Calculated properties

- bare (-111)-oriented monoclinic HfO2 surface, ordered monolayer of the phosphonic acid C11H23O3P (R-PO(OH)2 → RPO3H* + H*, R = undec-10-enyl, H* on a surface anion): optB88-vdW on rev-vdW-DF2 geometries (remark: not checked against measurements; a small difference, which magnifies errors; at one density or more, a proton has passed between the heads, so the equation gives their average form; at one density or more, protons moved, so the layer isn't quite the equation's product) differential reaction energy per molecule from 2.29 to 4.58 molecules/nm² (negative = favorable) -2.8 eV
- clean NiSi(010) surface (indexed in Pnma with b as the shortest axis), C atom (bonded to 3 H and N; one of 3 alike) of intact adsorbed AlH3(NMe3), adsorbed at a surface density of 0.89 × 10¹⁴ per cm²: PBEsol ΔSCF on r2SCAN+rVV10 geometries (remark: its lab check passed, but had no case like this; the thin slab distorts; the surface is metastable, as it has a lower form; at best metastable, as a reacted form is lower; the hole is probably overscreened in this small cell) Fermi-referenced C 1s XPS binding energy calibrated to a single measured peak 287.39 eV
- Al(CH3)2F_ads → Al(CH3)2_ads + F_ads on aluminum-terminated Al3Ti(110): harmonic transition-state theory on RPBE//rev-vdW-DF2 (remark: further bonds break past the saddle) decadic logarithm of the forward rate coefficient in s⁻¹ at 200 °C 6.5, decadic logarithm of the forward rate coefficient in s⁻¹ at 300 °C 7.7, decadic logarithm of the forward rate coefficient in s⁻¹ at 400 °C 8.5, lg(k_rev/s⁻¹) at 300 °C, site-normalised, unit coverages 10.1, log10 of the probability of reaction per surface impingement from the gas at 300 °C -5.3
- heavily doped Ge (Fd-3m) with Al substituting for 1.56% of the host atoms (6.8×10²⁰ cm⁻³), neutral dopants arranged periodically, fixed undoped r2SCAN cell, without spin-orbit interaction, E_c evaluated at L: DFT (r2SCAN) (remark: not checked against measurements) free-hole density normalized to the dopant density (p/N_dop) 1
- gaseous isopropoxodimethylaluminium dimer ([AlMe2(OiPr)]2), C atom (bonded to 3 H and Al; one of 4 alike), free molecule: HSE06 ΔSCF on r2SCAN+rVV10 geometries (remark: its lab check passed, but lacked some of these elements) C 1s binding energy (referenced to the vacuum level, calibrated to one measured line) 288.95 eV, carbon 1s core-electron binding energy shift (ΔCEBE) from C bonded to 4 H in gaseous CH4 -1.89 eV
- gaseous tris(methylcyclopentadienyl)yttrium (Y(MeCp)3), Y atom (bonded to 15 C), free molecule: PBEsol ΔSCF on r2SCAN+rVV10 geometries (remark: its lab check passed, but lacked some of these elements; its calibration, in a metal, may not carry over; less sure for a transition metal in a compound) Y 3d5/2 binding energy (referenced to the vacuum level, calibrated to one measured line) 162.23 eV
- beta-trisilicon tetranitride (P63/m, no. 176), As-on-Si substitution, net spin moment: 0 μB for charge -1, 1 μB for charge -2: HISS (remark: it has rearranged away from the named sites; one charge is never the lowest (negative U); such values missed their lab check) structural relaxation energy of the q = -1 state from the atomic positions of the q = -2 state 1.96 eV, Huang-Rhys parameter for charge state -1, from the relaxed geometry of charge state -2 37, ħω_eff, charge state q = -1, along the -1/-2 configuration coordinate 50 meV, structural relaxation energy of the q = -2 state from the atomic positions of the q = -1 state 1.58 eV, Huang-Rhys parameter for charge state -2, from the relaxed geometry of charge state -1 49, ħω_eff, charge state q = -2, along the -1/-2 configuration coordinate 29 meV
- pristine α-Al2O3(0001), reaction Al* + 3 Hacnac(g) → Al vacancy holding 3 H + Al(acnac)3(g) (acnac = 4-iminopent-2-en-2-olate) at a top Al atom (originally bonded to 3 O), 1.37 nm² slab cell: HSE06-D3(BJ)//r2SCAN+rVV10 (remark: r2SCAN+rVV10 missed its lab check on which materials etch) overall energy of reaction per atom etched -2.10 eV
- bare W(110), ordered monolayer of the thiol C8H18S (R-SH → RS* + ½ H2, R = octyl), 3.54 molecules per nm², 1 per cell: optB88-vdW on rev-vdW-DF2 geometries (remark: not checked against measurements) energy of reaction per attached molecule starting from the unfunctionalised substrate and the gas (negative if downhill) -3.11 eV
- ZnInGaO4 (R3m), Li on In's site, ordered model, charge -2, no free-carrier scattering, 1e20 defects/cm³: PBEsol (partly with r2SCAN force constants) + T-matrix and Boltzmann transport (remark: the same calculation in r2SCAN missed its lab check on dopants that give free carriers; the defect's scattering is probably a little low; the real, disordered material conducts heat much less well; rough, as an atom is too loosely held to be harmonic) mean phonon-defect scattering rate at 0.5 THz (force-constant perturbation only) 0.083 ns⁻¹, mean phonon-defect scattering rate at 1 THz (force-constant perturbation only) 1.4 ns⁻¹, mean phonon-defect scattering rate at 1.5 THz (force-constant perturbation only) 43 ns⁻¹, mean phonon-defect scattering rate at 2 THz (force-constant perturbation only) 24 ns⁻¹, mean phonon-defect scattering rate at 3 THz (force-constant perturbation only) 62 ns⁻¹, mean phonon-defect scattering rate at 4 THz (force-constant perturbation only) 80 ns⁻¹
- amorphous indium gallium zinc oxide (In:Ga:Zn = 1:2:1 in atomic ratio) with interstitial oxygen, at a site where it rests at charge 0 as a peroxide ion, with O bonded to Ga at 1.93 Å, Zn at 2.11 Å, and O bonded to Ga at 1.93 Å, In at 2.23 Å, Fermi level at the conduction band minimum, against ½O2: HISS (remark: a learned potential made the glass; not checked against measurements, and a related check on crystals missed; a single hole may be bound too weakly; one site in one model) ΔE_f (charge -1) -0.19 eV
- tungsten monocarbide (P-6m2, no. 187), Ag dissolved, rich conditions defined by equilibrium with the elemental solids or by vacancy formation energies falling to zero, other intermetallic or compound phases disregarded: optB86b-vdW on r2SCAN geometries (remark: not checked against measurements) equilibrium interstitial diffusion activation energy Q in the W-rich limit, measured from its lowest-energy site 9.40 eV, equilibrium interstitial diffusion activation energy Q in the C-rich limit, measured from its lowest-energy site 9.89 eV